Simulation summary

Within r²SCAN with HSE06 band edges, a Zr(W) center in orthorhombic zirconium tungstate phosphate (at the defect's most favorable μ limit) is found to have an E_form (EF at midgap) of 3.25 eV.

cubic PbSe (111) with a fcc Au (111) overlayer was studied in r²SCAN+rVV10 with HSE06 band edges (remark: this method failed a lab check: a barrier's change between two metals on one substrate), where its n-type SBH equals 0.18 eV and its p-type SBH equals -0.02 eV.

a tetragonal NbAs (001)/rock-salt LaBi (100) stack was studied in r²SCAN+rVV10 (remark: the work of separation and contact potential missed their lab checks), where its interfacial work of separation equals 0.80 J/m2, its minimum distance across the interface d_min equals 2.98 Å and its Φ(film) − Φ(substrate) equals 0.66 eV.

monoclinic lithium iron(III) diphosphate (LiFeP₂O₇) (P2₁, monoclinic) was studied in r²SCAN + spin-orbit coupling, where its magnetocrystalline anisotropy coefficient equals 0.031 MJ/m³ and its magnetic anisotropy ΔE equals 0.025 meV per magnetic atom.

Within r²SCAN, orthorhombic Ni-Pd-Pt compound Ni₃Pd₃Pt₂ (Immm, orthorhombic) is found to have an EFG Vzz (Pt) of 3.21 ×10²¹ V/m² and an EFG asymmetry (Pt) of 0.41.

Within r²SCAN, rhombohedral sodium osmium hydride (Na₄OsH₆) (R3̄c, rhombohedral) (T = 300 K) is found to have a Γ_4ph as a percentage of Γ_total for heat-carrying phonons of 17.

Within r²SCAN + spin-orbit coupling, hexagonal Hf-Fe-Al compound HfFeAl (P6̄2m, hexagonal) is found to have an orbital moment μL of Hf for spins parallel to the c axis of -0.018 μ_B and a local orbital moment on Hf for spin quantisation along the a axis of -0.014 μ_B.

A Geᵢ center in chalcopyrite zinc germanium diarsenide was studied in HSE, where its (2+/0) thermodynamic transition level above the valence band edge equals 0.72 eV and its (2+/0) thermodynamic transition level below the conduction band edge equals 0.32 eV.

Within r²SCAN, orthorhombic magnesium rhodium iridium oxide (Mg₂RhIrO₈) (Cmmm, orthorhombic) is found to have a square root of the per-axis mean-square displacement (MSD) of Mg at 298 K of 0.073 Å, a square root of the per-axis mean-square displacement (MSD) of Rh at 298 K of 0.055 Å, a square root of the per-axis mean-square displacement (MSD) of Ir at 298 K of 0.053 Å and a square root of the per-axis mean-square displacement (MSD) of O at 298 K of 0.076 Å.

Within r²SCAN, Se on In's site in amorphous InGaZnO4 (mean over sites) (remark: the same calculation in HSE06 failed its lab check; a learned potential made the glass) is found to have a (3+/2+) thermodynamic transition level above the valence band edge of 0.36 eV and a (3+/+) thermodynamic transition level above the valence band edge of 0.04 eV.

Within r²SCAN, the 197Au Mössbauer spectrum of orthorhombic Fr-Au-Tl compound FrAuTl₂ (Cmcm, orthorhombic) is found to have an electric quadrupole splitting at the gold nucleus of 1.66 mm/s, an EFG Vzz (Au) of 14.6 ×10²¹ V/m² and an EFG asymmetry (Au) of 0.68.

Within r²SCAN + spin-orbit coupling, monoclinic KGeVSe₃ (P2₁/m, monoclinic) is found to have an orbital contribution to the V magnetic moment with spins oriented along [0.95 0 1] of -0.016 μ_B.

The 193Ir Mössbauer spectrum of orthorhombic Cr-Co-Ir compound CrCo₂Ir (Ama2, orthorhombic) was studied in r²SCAN, where its electric quadrupole splitting at the iridium nucleus equals -1.73 mm/s, its EFG Vzz (Ir) equals -10.4 ×10²¹ V/m² and its EFG asymmetry (Ir) equals 0.71.

Bi2Te3-type diindium tritelluride was studied in HSE06 + spin-orbit coupling, where its thermoelectric power of the undoped crystal at 300 K equals 8 μV/K and its thermoelectric power of the undoped crystal at 900 K equals 8 μV/K.

Within r²SCAN, orthorhombic LaCo₂AsN (Cmcm, orthorhombic) is found to have an energy difference E_non-AM − EAM between the most stable non-altermagnetic and altermagnetic orders of 10 meV per magnetic atom.

Within r²SCAN, orthorhombic CsPbPO₄ (Pnma, orthorhombic) (T = 300 K) is found to have a median group velocity vg of the heat carriers in the most thermally resistive direction of 1.1 km s⁻¹ and a median lifetime of heat-carrying phonons along the direction of lowest thermal conductivity of 5.8 ps.

Within HSE06 + spin-orbit coupling, trigonal magnesium cadmium oxide (MgCd₇O₈) (P3m1, trigonal) is found to have a thermoelectric power of the undoped crystal parallel to the a axis at 900 K of -640 μV/K and a c-axis Seebeck coefficient αc (undoped, T = 900 K) of -712 μV/K.

tetragonal Mg-Ru-Ga compound Mg₂Ru₂Ga (P4/mbm, tetragonal) was studied in r²SCAN + spin-orbit coupling, where its orbital moment μL of Ru for spins parallel to the c axis equals 0.050 μ_B, its orbital moment μL of Ga for spins parallel to the c axis equals -0.002 μ_B, its local orbital moment on Ru for spin quantisation along the a axis equals 0.052 μ_B and its local orbital moment on Ga for spin quantisation along the a axis equals 0.002 μ_B.

orthorhombic Mn-Fe-Al compound MnFe₅Al₄ (Pmm2, orthorhombic) was studied in r²SCAN + spin-orbit coupling, where its magnetocrystalline anisotropy coefficient equals 0.12 MJ/m³ and its magnetic anisotropy ΔE equals 0.017 meV per magnetic atom.

PtZn2Al (Pmmn) was studied in r²SCAN, where its EFG Vzz (Pt) equals -3.87 ×10²¹ V/m² and its EFG asymmetry (Pt) equals 0.11.

A v(P) center in orthorhombic cobalt phosphoselenide (CoPSe) (Pbca, orthorhombic) was studied in HSE, where its (0/-) thermodynamic transition level above the valence band edge equals 0.31 eV, its (0/-) thermodynamic transition level below the conduction band edge equals 1.15 eV, its (-/2-) thermodynamic transition level above the valence band edge equals 0.49 eV and its (-/2-) thermodynamic transition level below the conduction band edge equals 0.98 eV.

tetragonal Ca-Ga-Al compound Ca₂GaAl₇ (P4mm, tetragonal) was studied in r²SCAN, where its mean Bader effective charge QB of Al equals 0.02 e.

Ti2Mn3Al (P4/mmm) was studied in r²SCAN + spin-orbit coupling, where its magnetocrystalline anisotropy coefficient equals -0.38 MJ/m³ and its magnetic anisotropy ΔE equals -0.069 meV per magnetic atom.

Within r²SCAN, chalcopyrite copper aluminum sulfide is found to have a no of 2.461 and a refractive index for light polarized along the c axis of 2.439. Experiment gives it a refractive index of 2.4 (chalcopyrite).